rVV10 predicts that a sheet of HfTiPt2Se8 [C2] (2 layers) has a distance between the outermost atomic planes of 9.413 Å and a mean interlayer distance of 6.134 Å. r2SCAN gives a neutral P monovacancy (VP) in a sheet of AuPS2 (supercell size: 32 atoms) a distance between the outermost atomic planes of 3.244 Å, an average displacement of first-nearest-neighbor atoms away from the defect site of -0.197 Å and a maximum host-atom displacement Δr_max of 1.345 Å. r2SCAN predicts that a neutral Se monovacancy (VSe) in a sheet of Hf3S2SeTe3 (supercell size: 36 atoms) has a distance between the outermost atomic planes of 3.481 Å, an average displacement of first-nearest-neighbor atoms away from the defect site of 0.429 Å and a maximum host-atom displacement Δr_max of 0.430 Å. HSE06 predicts that neutral Se on the Sn site (SeSn) in a sheet of Sn2TeSe6 (supercell size: 27 atoms) has a distance between the outermost atomic planes of 3.259 Å, an average displacement of first-nearest-neighbor atoms away from the defect site of -0.026 Å and a maximum host-atom displacement Δr_max of 0.134 Å. r2SCAN predicts that a neutral I monovacancy (VI) (site 1 of 2) in a sheet of TaOI2 (supercell size: 32 atoms) has a distance between the outermost atomic planes of 4.758 Å, an average displacement of first-nearest-neighbor atoms away from the defect site of 0.237 Å and a maximum host-atom displacement Δr_max of 0.237 Å. HSE06 predicts that a neutral Cl monovacancy (VCl) (next to 3 Cd) in a sheet of Cd2MgCl6 (supercell size: 27 atoms) has a distance between the outermost atomic planes of 3.013 Å, an average displacement of first-nearest-neighbor atoms away from the defect site of -0.035 Å and a maximum host-atom displacement Δr_max of 0.403 Å. r2SCAN gives vanadium substituting for Ta (13-fold site) in a sheet of Ta2S (6.25% V-doped) (remark: doubtful: the cells may be in different spin or electronic states, so their differences needn't come from the stated change) a distance between the outermost atomic planes of 6.928 Å, an avg. dopant–NN distance (13 neighbors) of 2.906 Å and a change in the in-plane area per atom of -0.795 %. r2SCAN predicts that Bi substituting for Zr in a sheet of HfZrS2Se2 (16.7% Bi) has a distance between the outermost atomic planes of 3.266 Å, an avg. dopant–NN distance (6 neighbors) of 2.823 Å and a change in the in-plane area per atom of 0.979 %. HSE06+D3 predicts that a sheet of HRhS2 [Pmn21] (1 layer) has a distance between the outermost atomic planes of 6.113 Å, an a of 3.512 Å and a unit-cell parameter b of 4.584 Å. r2SCAN predicts that Fe substituting for Mo (FeMo) (next to 2 S and 4 Se) in a sheet of Mo3NbS4Se4 (11.1% Fe-doped) has a distance between the outermost atomic planes of 3.363 Å, an avg. dopant–NN distance (6 neighbors) of 2.372 Å and a change in the in-plane area per atom of -1.362 %. r2SCAN gives a neutral Se monovacancy (VSe) (next to 1 Mn and 2 Pt) in a sheet of Pt2MnSe6 (supercell size: 27 atoms) a distance between the outermost atomic planes of 2.828 Å, an average displacement of first-nearest-neighbor atoms away from the defect site of 0.039 Å and a maximum host-atom displacement Δr_max of 0.205 Å. HSE06 predicts that a neutral S monovacancy (VS) (site 8 of 9) in a sheet of Mo3W2S9Se (supercell size: 30 atoms) has a distance between the outermost atomic planes of 3.448 Å, an average displacement of first-nearest-neighbor atoms away from the defect site of -0.001 Å and a maximum host-atom displacement Δr_max of 0.125 Å.